Simulation summary

At the DFT (LDA) level, hexagonal S₂Te₂VW (space group P6̄m2, no. 187) shows a density of states within about 0.2 eV of the Fermi level of 0.830 states/eV per atom, a spin polarisation near the Fermi level of -18.78 % and a largest spin moment on one atom of 0.357 μB.

According to MN12-L, CuTa2Sb3 (space group P-4m2) (on the lattice of CuZr2Sb3) has a density of states within about 0.2 eV of the Fermi level of 0.595 states/eV per atom.

At the DFT (r2SCAN) level, hexagonal HfZr₂ (space group P6/mmm, no. 191) (ε_biax = -1% in the (0001) plane) shows a density of states within about 0.2 eV of the Fermi level of 0.680 states/eV per atom, a mean Fermi velocity of 4.021 10⁵ m/s, an energy relative to the unstrained cell of 3.452 meV/atom and a mean in-plane stress, positive in tension of -2.478 GPa.

At the HISS level, Pd5Ag3 (space group Cmmm) shows a density of states within about 0.2 eV of the Fermi level of 0.391 states/eV per atom.

At the HSE06+D3(BJ) level, tetragonal Hf₃Te₂ (space group I4/mmm, no. 139) shows a density of states within about 0.2 eV of the Fermi level of 0.300 states/eV per atom.

According to DFT-PBEsol, cubic AgZn₂Zr (space group F4̄3m, no. 216) has a density of states within about 0.2 eV of the Fermi level of 0.369 states/eV per atom, a mean Fermi velocity of 6.288 10⁵ m/s, a shear modulus (Hill average) of 29.32 GPa, a Young's modulus (Hill average) of 81.29 GPa, an elastic constant C11 of 137.0 GPa and an elastic constant C12 of 110.1 GPa.

At the HSE06+D3(BJ) level, orthorhombic AtO₂Sb (space group Cmcm, no. 63) (ε_biax = -1% in the (001) plane) (remark: doubtful) shows a density of states within about 0.2 eV of the Fermi level of 0.142 states/eV per atom.